Computed values

At the HSE06 level, a rubidium-on-cesium substitution (Rb(Cs)) in CsK2CoO2 [I4/mmm] (sublattice concentration 1/5) (remark: doubtful: it includes the strain energy of another functional's geometry) shows a substitutional energy of 0.05 eV.
At the vdW-DF-C09 level, a neutral Zr vacancy (site 3 of 3) in Zr10Ga6N [P-31m] (34-atom cell) shows a density of states within about 0.4 eV of the Fermi energy of 0.837 states/eV per atom.
At the HSE06 level, GaSiGe2C3N [Pm] shows a shear sound speed (polycrystalline) of 5.430 km s⁻¹ and a Debye temperature (elastic) of 793.9 K.
When undoped Bi2CuO4 (P4/ncc) is measured, the optical gap is 1.76 eV (UV-vis absorption edge). According to HSE06, a zinc-on-bismuth substitution (Zn(Bi)) in Bi2CuO4 (copper bismuth oxide) [P4/ncc] (sublattice concentration 1/8) (remark: not the ground state; doubtful) has a computed maximum gap around the Fermi energy of 1.395 eV.
According to PBEsol+DMFT, Co2Cu2Al [R-3m] has a maximum PM-phase persistent d-shell moment of 0.367 μ_B, a largest unscreened (instantaneous) d-shell local moment of 1.452 μ_B and a quasiparticle mass renormalization of 1.607.
At the r2SCAN level, a neutral hafnium-on-gallium antisite (Hf(Ga)) (next to 8 Ga and 4 Zr) in HfZrGa6 [P4/mmm] (32-atom simulation cell) shows a mean outward relaxation of the nearest neighbours around the defect of -0.004 Å and a largest displacement of a host atom of 0.142 Å.
At the r2SCAN+rVV10 level, a La3NiSi3(010) slab [Imm2] (film thickness 8.7 Å) shows a surface formation energy of 1.51 J m-2.
At the r2SCAN level, Y3Pd2Cu [P-3m1] shows a unit cell dimension a of 4.931 Å and a length of lattice vector c of 12.11 Å.